Simulation summary

According to HSE06 hybrid DFT, B on Al's site next to Ca on Al's site in wurtzite AlN (P63mc) (charge 0, spin 1/2, about Cs symmetry, nucleus: Ca with 4 N at 2.19 to 2.26 Å, part of the defect, 3.0 Å from the atom with the most spin) (remark: the isotropic part lacks core polarization) has an isotropic ⁴³Ca hyperfine coupling a of 0.53 MHz and an anisotropic ⁴³Ca hyperfine constant b (A∥ = a + 2b) of -0.24 MHz. At the PBEsol on HSE06 geometries level, a nearest-neighbor Ca_Al–H_i pair in α-aluminium oxide (charge -1, spin 1/2, about C1 symmetry, nucleus: Ca with 6 O at 2.07 to 2.29 Å, part of the defect, 2.71 Å from the atom with the most spin) (remark: this charge is never the stable one; the isotropic part lacks core polarization) shows an isotropic ⁴³Ca hyperfine coupling a of 1.12 MHz and an anisotropic ⁴³Ca hyperfine constant b (A∥ = a + 2b) of -0.13 MHz.